Crystal, System, Theory, Remark, Result
"free-standing ZrO2 slab (parent phase: monoclinic P21/c, orientation: (001), cation layers: 6)", bare slab subjected to a biaxial strain of +1.5%, one-shot HSE06 on r²SCAN+rVV10 orbitals and geometries, not checked against measurements; the k-mesh can miss a band edge, ionisation energy (mean of both faces) 7.96 eV; electron affinity (mean of both faces) 2.83 eV; theoretical band gap (counting any surface states) 5.13 eV
antipolar Pbca HfO2 (100) slab in vacuum (6 cation layers), "indexed with a = 10.0 Å, b = 5.2 Å, c = 5.0 Å, coverage of 1 HCl per 26 Å² on each surface", HSE06 on r²SCAN+rVV10 geometries, not checked against measurements; sensitive to the arrangement of H; the k-mesh can miss a band edge, ionisation energy (mean of both faces) 8.86 eV; electron affinity (mean of both faces) 3.28 eV; theoretical band gap (counting any surface states) 5.58 eV
a free-standing (110) film of 6 cation layers cut from non-polar orthorhombic (Pbcn) Hf0.5Zr0.5O2, "indexed on a 5.0 × 5.7 × 5.2 Å cell, Hf and Zr in alternate planes, bare", r²SCAN+rVV10, the same calculation in HSE06 missed its lab check; the k-mesh can miss a band edge, "ionisation energy (from the bulk band edge, mean of both faces) 6.91 eV"
"brookite TiO2(100) (Pbca, free-standing slab, 6 cation layers)", "Miller indices referred to a 9.2 × 5.4 × 5.1 Å cell, clean surface", one-shot HSE06 on r²SCAN+rVV10 orbitals and geometries, this method missed its lab check; the k-mesh can miss a band edge, "ionisation energy (from the bulk band edge, mean of both faces) 8.72 eV"
a free-standing (11-20) film of 3 cation layers cut from wurtzite (P63mc) AlN, bare, one-shot HSE06 on r²SCAN+rVV10 orbitals and geometries, this method missed its lab check; the k-mesh can miss a band edge, "ionisation energy (from the bulk band edge, mean of both faces) 6.54 eV"
unsupported (100) nanosheet of 6 cation layers taken from the θ polymorph of Al2O3 (C2/m), "indexed on a 11.8 × 2.9 × 5.6 Å cell, 2×1 cell, with 1 × (O replaced by 2 F) on each face per 33 Å² cell", one-shot HSE06 on r²SCAN+rVV10 orbitals and geometries, not checked against measurements; the k-mesh can miss a band edge, ionisation energy (mean of both faces) 10.32 eV; electron affinity (mean of both faces) 3.84 eV; theoretical band gap (counting any surface states) 6.48 eV